compound, space group, functional, modulus of rigidity (G) [GPa], elastic modulus [GPa]
Ga2BiSe4, "P4/nnc, tetragonal", r2SCAN+rVV10, 21, 49
GaFe3Zn2O8, "R-3m, rhombohedral", r2SCAN+U, 78, 206